First-principles data

Task: estimate the r²SCAN+rVV10 result for the point defect C_N (site 7 of 7) in Al₂Sc₄GaN₇ (space group I4mm, no. 107) (14.3% C).
Answer: computed HOMO-LUMO gap 0.000 eV

Q: What does r2SCAN give for the point defect Hᵢ⁰ in germanium carbide (GeC) (space group Imm2, no. 44) (30-atom cell)?
A: The density of states N(E) averaged over approximately EF ± 0.4 eV is 0.247 states/eV per atom.

Q: What does LDA give for a (11-20)-oriented surface of Sn₂CuCo (space group P-3m1, no. 164) (4.0 Å film) (remark: doubtful: it includes the strain energy of another functional's geometry)?
A: The surface energy is 1.54 J/m².

Task: estimate the PBE+D3(BJ) result for the point defect S_P in InBNP (space group R3m, no. 160) (14.3% S).
Answer: computed largest Eg near the Fermi energy 0.200 eV and computed HOMO-LUMO gap 0.000 eV

Q: What does HSE06@PBE give for the (001) surface of beta-Li2SO4 (space group P21/c) (7.9 Å film)?
A: The computed Eg is 7.45 eV.

Q: What does LDA give for a sheet of 1T-PtSe2 (space group P-3m1) (5 layers)?
A: The density of states N(E) averaged over approximately EF ± 0.2 eV is 0.218 states/eV per atom.

Q: What does r2SCAN give for B2 ZnTi (space group Pm-3m, no. 221)?
A: The computed HOMO-LUMO gap is 0.000 eV.

Q: What does LDA give for Sn₄Ni₃ (space group C2/m, no. 12)?
A: The density of states N(E) averaged over approximately EF ± 0.2 eV is 0.425 states/eV per atom.

Task: estimate the LDA result for a (11-20)-oriented surface of CuPt-type Ga₂AsSb (6.3 Å film) (remark: doubtful).
Answer: density of states N(E) averaged over approximately EF ± 0.2 eV 0.080 states/eV per atom

Q: What does MACE-MPA-0+D3(BJ) (machine-learned potential) give for the point defect Cᵢ⁰ in rutile (titanium dioxide) (24-atom cell, O-rich)?
A: The energy of formation is 4.82 eV.

Q: What does PBE give for the point defect Al_Sn in SnSi₂Ge₃ (space group P3m1, no. 156) (1 in 4)?
A: The density of states N(E) averaged over approximately EF ± 0.4 eV is 0.101 states/eV per atom.

Q: What does LDA give for the (010) surface of PdNiGaAs (space group Pmn21) (11.3 Å film) (remark: doubtful: it includes the strain energy of another functional's geometry)?
A: The surface energy is 1.74 J/m².